First-principles data

AlB3P2As2 (space group P3m1), -2% biaxial strain in the (0001) plane / DFT (PBEsol) / DOS within ~0.2 eV of EF: 0.295 states/eV per atom / strain energy: 4.774 meV/atom / mean in-plane stress σ∥ (positive = tensile): -3.377 GPa
MgInZr8Au2 (space group I4/mmm) / HISS / calculated bandgap: 0.0 eV
HfZrSi4C6 (space group Cm) / r2SCAN meta-GGA (remark: without LO-TO splitting) / top zone-centre optical mode: 799 cm-1
CuCd2GaTe4 (space group I-42m) / r2SCAN meta-GGA / volume: 31 A^3/atom
Mg2GaGe (space group C2) / DFT-LDA / volume: 19 A^3/atom
strontium diazenide (space group I4/mmm) / MS-B86bl / DOS within ~0.2 eV of EF: 0.522 states/eV per atom / Fermi-surface average of vF: 4.997 10⁵ m/s
MgHf3As4 (space group Pm-3m) / r2SCAN meta-GGA / volume: 20 A^3/atom
Ca2Si3O8 (space group C2/m) / r2SCAN meta-GGA / calculated bandgap: 5.1 eV
Tl2Ti2O7 (space group C2/m) / r2SCAN meta-GGA / hole effective mass mh* harmonically averaged over directions: 1.428 mₑ / highest zone-center phonon frequency of the computed cell: 849.5 cm-1
In2Al5As4P3 (space group R3m), -0.5% biaxial strain in the (0001) plane / r2SCAN meta-GGA / a-axis lattice constant: 4.015 Å / lattice parameter c: 69.59 Å / density: 3.881 g/cm³ / average nearest-neighbor distance: 2.443 Å / shortest center-to-vertex distance in the In coordination polyhedron: 2.506 Å / maximum distance from In to its first-shell neighbors: 2.562 Å
Ti2NbIr (space group P42/mmc) / WC / DOS within ~0.2 eV of EF: 1.102 states/eV per atom
ordered Cd0.5Hg0.5S (space group R3m) / DFT (PBEsol) (remark: without LO-TO splitting) / top zone-centre optical mode: 292 cm-1
CdCrF6 (space group R-3), on the lattice of ZnCrF6 / DFT (PBEsol) / lowest ω_opt(Γ) (< 0 if imaginary): 115.8 cm-1
CoHgC4N4Se3S (space group P1) / DFT (PBEsol) / volume: 21 A^3/atom
CsMgSb (space group P4/nmm) / DFT (PBEsol) / elastic constant C13: 11.85 GPa / elastic constant C33: 27.43 GPa / elastic constant C44: 8.19 GPa / ν_VRH: 0.238 / longitudinal sound speed in the polycrystalline material: 2.894 km/s / polycrystalline transverse sound velocity: 1.696 km/s
InGa2P2As (space group I-4m2) / HSE06 hybrid DFT / calculated Eg (direct): 1.640 eV